Simulation summary

Q: What does DFT (r2SCAN) give for an In atom (bonded to 5 O; 3.03 Å from the defect) at an O vacancy (charge +2; the missing O was bonded to 3 In; nearest metals In at 2.5 Å, In at 2.6 Å, In at 3.0 Å, Zn at 3.2 Å and Zn at 3.4 Å) in amorphous In-Ga-Zn-O (In:Ga:Zn = 3:1:2) (remark: not checked against measurements; a learned potential made the glass; without the cell's charged background, about 0.2 eV higher per unit of positive charge; with the core hole its sign may differ)?
A: The initial-state In 1s binding-energy shift (relative to its element's mean in the defect-free film) is -0.12 eV and the initial-state In 1s binding-energy shift (relative to the same atom without the defect) is 0.03 eV.

Q: What does DFT (r2SCAN) give for an In atom (bonded to 5 O; to 6 O without the defect; 2.62 Å from the defect) at an O vacancy (charge 0; the missing O was bonded to 3 In and 1 Zn; nearest metals In at 1.7 Å, Zn at 1.8 Å, In at 2.1 Å, In at 2.6 Å and Zn at 3.5 Å) in amorphous In-Ga-Zn-O (In:Ga:Zn = 2:1:2) (remark: not checked against measurements; a learned potential made the glass; with the core hole its sign may differ)?
A: The initial-state In 1s binding-energy shift (relative to its element's mean in the defect-free film) is 0.32 eV and the initial-state In 1s binding-energy shift (relative to the same atom without the defect) is 0.04 eV.

Q: What does DFT (r2SCAN) give for an In atom (bonded to 5 O; 3.53 Å from the defect) at interstitial H (charge -1; as H on metal; nearest metals Ga at 1.7 Å, Zn at 1.7 Å, Ga at 2.5 Å, In at 3.5 Å and In at 3.6 Å) in amorphous In-Ga-Zn oxide (In:Ga:Zn = 2:3:1) (remark: not checked against measurements; a learned potential made the glass; usually not the lowest form at this charge; includes a lasting rearrangement of the glass; without the cell's charged background, about 0.2 eV higher per unit of positive charge; with the core hole its sign may differ)?
A: The initial-state In 1s binding-energy shift (relative to its element's mean in the defect-free film) is -0.31 eV and the initial-state In 1s binding-energy shift (relative to the same atom without the defect) is 0.00 eV.

Q: What does DFT (r2SCAN) give for an In atom (neighbours O at 2.02, 2.14, 2.23 and 2.36 Å; H at 1.75 Å; nearest metal In at 3.16 Å; 1.75 Å from the defect) at an O vacancy with one H 2.1 Å away (charge -1; as H on metal; the missing O was bonded to 3 In; the metals nearest to the vacant site are In at 1.7 Å, In at 1.8 Å, In at 2.2 Å, In at 3.6 Å and In at 3.9 Å) in non-crystalline In-Zn oxide of metal composition In:Zn = 5:1 (remark: not checked against measurements; a learned potential made the glass; the structure isn't a minimum in HSE06; metals trap two of the electrons, and in HSE06 such forms are almost never as stable as charge +1; without the cell's charged background, about 0.2 eV higher per unit of positive charge; with the core hole its sign may differ)?
A: The initial-state In 1s binding-energy shift (relative to its element's mean in the defect-free film) is 0.33 eV and the initial-state In 1s binding-energy shift (relative to the same atom without the defect) is 0.70 eV.

Q: What does DFT (r2SCAN) give for an In atom (bonded to 5 O; 3.60 Å from the defect) at interstitial H (charge -1; as H on metal; nearest metals Ga at 1.8 Å, In at 1.9 Å, Ga at 2.2 Å, Ga at 3.2 Å and Ga at 3.3 Å) in amorphous In-Ga-Zn-O (In:Ga:Zn = 1:4:1) (remark: not checked against measurements; a learned potential made the glass; usually not the lowest form at this charge; includes a lasting rearrangement of the glass; without the cell's charged background, about 0.2 eV higher per unit of positive charge; with the core hole its sign may differ)?
A: The initial-state In 1s binding-energy shift (relative to its element's mean in the defect-free film) is -0.33 eV and the initial-state In 1s binding-energy shift (relative to the same atom without the defect) is -0.53 eV.

Task: estimate the DFT (r2SCAN) result for an In atom (bonded to 5 O; to 6 O without the defect; 3.80 Å from the defect) at interstitial H (charge -1; as a hydroxyl; nearest metals Ga at 2.3 Å, Ga at 2.4 Å, In at 2.8 Å, In at 3.0 Å and In at 3.1 Å) in amorphous In-Ga oxide (In:Ga = 3:1) (remark: not checked against measurements; a learned potential made the glass; it may ionize in a larger cell; metals trap two of the electrons, and in HSE06 such forms are almost never as stable as charge +1; without the cell's charged background, about 0.2 eV higher per unit of positive charge; with the core hole its sign may differ).
Answer: initial-state In 1s binding-energy shift (relative to its element's mean in the defect-free film) 0.59 eV and initial-state In 1s binding-energy shift (relative to the same atom without the defect) 0.04 eV

Q: What does DFT (r2SCAN) give for an In atom (bonded to 6 O; 2.50 Å from the defect) at interstitial H (charge -1; as a hydroxyl; nearest metals Zn at 2.3 Å, In at 2.5 Å, Zn at 2.6 Å, In at 2.8 Å and In at 2.8 Å) in amorphous In-Ga-Zn-O (In:Ga:Zn = 2:1:3) (remark: not checked against measurements; a learned potential made the glass; it may ionize in a larger cell; metals trap two of the electrons, and in HSE06 such forms are almost never as stable as charge +1; without the cell's charged background, about 0.2 eV higher per unit of positive charge; with the core hole its sign may differ)?
A: The initial-state In 1s binding-energy shift (relative to its element's mean in the defect-free film) is -0.09 eV and the initial-state In 1s binding-energy shift (relative to the same atom without the defect) is -0.19 eV.

Task: estimate the DFT (r2SCAN) result for an In atom (bonded to 5 O; 2.80 Å from the defect) at interstitial H (charge +1; as a hydroxyl; nearest metals Ga at 2.7 Å, Ga at 2.7 Å, In at 2.8 Å, In at 2.8 Å and In at 3.0 Å) in amorphous In-Ga-Zn-O (In:Ga:Zn = 4:1:1) (remark: not checked against measurements; a learned potential made the glass; without the cell's charged background, about 0.2 eV higher per unit of positive charge; with the core hole its sign may differ).
Answer: initial-state In 1s binding-energy shift (relative to its element's mean in the defect-free film) -0.24 eV and initial-state In 1s binding-energy shift (relative to the same atom without the defect) -0.33 eV